Calculated properties

Crystal  Symmetry  Case  Theory  Remark  Result  experiment
Zn2SiO4  Pbam  (010) surface, 9.4 Å film  PBE0  -  calculated smallest direct gap 4.589 eV  bulk Zn2SiO4 (willemite, R-3): band gap 5.4 eV
hafnium triselenide (HfSe₃)  -  free-standing 2D crystal  DFT (PBE)  -  ionization potential (IP) 5.41 eV  -
Hf₅C₂N₃  C2/m, #12  -  PET-OMat-S (machine-learned potential)  -  bulk modulus B0 246 GPa  -
rhombohedral diantimony triselenide  R3̄m, #166  free-standing 2D crystal, 3 layers  r2SCAN+D3(BJ)  -  average distance from each atom to its closest neighbor 2.827 Å; distance between the outermost atomic planes 26.16 Å; avg. interlayer spacing 9.657 Å  -
tantalum(III) nitride (TaN)  P6̄m2, #187  (112̄0)-oriented surface, 8.7 Å film  DFT (LDA)  -  WF 4.66 eV  TaN (phase not stated): work function 4.3 eV (film, approximate, gate metal)
BaSrHfTiO6  F-43m  -  DFT (r2SCAN)  doubtful: it includes the strain energy of another functional's geometry  energy relative to the composition-weighted average of BaSrTi₂O₆ and BaSrHf₂O₆ in their I4mm forms 2.458 meV/atom  -
PbCdSSe  P3m1  -  DFT (PBE)  -  E_f -0.48 eV/atom  -
ordered Zr₀.₅Ti₀.₅O₂ (0 0 1)  P2₁, #4  5.1 Å film  PET-OMat-S (machine-learned potential)  -  surface energy 2.09 J/m^2  -
HgSbAsO₆  P312, #149  -  DFT (PBE)  -  E_f -1.07 eV/atom  -
InScO3  C2/m  (100) surface, 17.5 Å film  DFT (PBE)  -  EA 4.14 eV  -
ordered Sn₀.₁₂₅Si₀.₃₇₅Ge₀.₅  P3m1, #156  -  DFT (PBE)  -  electronic density of states near the Fermi level (within about 0.4 eV) 0.095 states/eV per atom  -
ZrPtSi₂  Pmn2₁, #31  copper atom occupying a platinum lattice site, 1 in 8  DFT (PBEsol)  -  electronic density of states near the Fermi level (within about 0.4 eV) 0.337 states/eV per atom  -
BiSb₃Se₄Te₂  -  neutral missing antimony atom (site 3 of 3) in a sheet, 20-atom cell  DFT (PBEsol)  doubtful  total magnetization of the cell 0.309 μ_B; highest spin moment of any atom 0.023 μ_B  -
LiAgF₄ (0 0 1)  P2₁/c, #14  4.0 Å film  DFT (r2SCAN)  -  calculated smallest direct gap 2.030 eV  -
Heusler FeCo2Ge  Fm-3m  (110) surface, 6.0 Å film  DFT (PBEsol)  -  surface energy 1.95 J/m^2  -
GeSi4  Cm  P substituting for Si (site 6 of 8), 1 in 24  MS2  -  calculated widest DOS gap near the Fermi level EF 1.091 eV; calculated occupied-unoccupied gap 0.000 eV  Si0.8Ge0.2 (alloy, amorphous): optical gap 1.62 eV (film, hydrogenated (a-Si1-xGex:H), glow discharge)
Ti₃W₃Al₂C₄  P3̄m1, #164  hafnium atom occupying a tungsten lattice site (3-fold site), 16.7% Hf  DFT (PBEsol)  -  electronic density of states near the Fermi level (within about 0.4 eV) 0.388 states/eV per atom  -
TaTiRu2  -  (110) film, about 9 Å thick  DFT (r2SCAN)  -  electronic density of states near the Fermi level (within about 0.2 eV) 0.655 states/eV per atom  -
CdCl2-type nickelous iodide  -  -  PBE+D3(BJ)  not the ground state  lattice parameter a 3.902 Å; length of lattice vector c 19.36 Å; density 6.098 g/cm³; average distance from each atom to its closest neighbor 2.711 Å; avg. interlayer spacing 6.454 Å  a = 3.929, c = 19.811 Å, density 5.834 g/cm³ (CdCl2 type, 298 K)
ordered Ge₀.₅Si₀.₅O₂  P2₁, #4  -  DFT (PBEsol)  -  cell volume per atom 15.6 Å³/atom  -
ZrSnSi₂O₈  Immm, #71  -  SevenNet-l3i5 (machine-learned potential)  -  cell volume per atom 10.4 Å³/atom  -
ordered Sb₂S₁.₅Te₁.₅  C2/m, #12  -  HSE06@PBE  -  calculated smallest direct gap 0.675 eV  -
zinc-blende gallium mononitride (1 1 0)  F4̄3m, #216  11.1 Å film  DFT (PBE)  -  calculated smallest direct gap 1.676 eV  bulk GaN (cubic, F-43m): band gap 3.3 eV
CoCuAl₂ (1 1 0)  P4/mmm, #123  6.1 Å film  DFT (LDA)  -  electronic density of states near the Fermi level (within about 0.2 eV) 0.586 states/eV per atom  -
Ca₃CoTiO₆  R3̄c, #167  -  CHGNet 0.3.0 (machine-learned potential)  -  elastic stiffness constant C44 43.33 GPa; frequency of the highest optical mode at Γ in the computed cell 603.5 cm-1; ν_VRH 0.307; vL (polycrystal) 6.425 km s⁻¹; transverse sound velocity vt of the polycrystalline aggregate 3.392 km s⁻¹; ΘD (elastic) 488.9 K  -
GeSc2Se2Te2  Imm2  -  DFT (r2SCAN)  -  calculated widest DOS gap near the Fermi level EF 0.632 eV; calculated occupied-unoccupied gap 0.632 eV  -
ordered In₀.₅Ga₀.₅P₀.₅Sb₀.₅ (112̄0)  P3m1, #156  8.5 Å film  PBE+D3(BJ)  -  ionization potential (IP) 4.71 eV  -
HfPtS₄  P2/m, #10  free-standing 2D crystal, 1 layer  DFT (PBEsol)  doubtful: the cell's symmetry or starting geometry may have kept it from a lower structure  ionization potential (IP) 6.08 eV  -
FeSb2  Pnnm  (001) surface, 7.8 Å film  DFT (PBEsol)  doubtful  average distance from each atom to its closest neighbor 2.463 Å; separation of the film's two opposite outermost atomic planes 6.177 Å; shortest interatomic distance 2.430 Å  -
LiSi₂N₃  Cmc2₁, #36  -  PET-OMat-S (machine-learned potential)  -  cell volume per atom 9.9 Å³/atom  -
magnesium thioaluminate (MgAl₂S₄)  R3̄m, #166  free-standing 2D crystal, 2 layers  DFT (LDA)  -  ionization potential (IP) 5.53 eV  -
rock-salt hafnium(IV) carbide (1 1 0)  -  9.7 Å film  LDA (VWN)  -  electronic density of states near the Fermi level (within about 0.2 eV) 0.321 states/eV per atom  -